Simulation summary

- HfMoN2 in P-6m2, hexagonal: DFT-PBEsol density of states within about 0.2 eV of the Fermi level 0.277 states/eV per atom, mean Fermi velocity 2.505 10⁵ m/s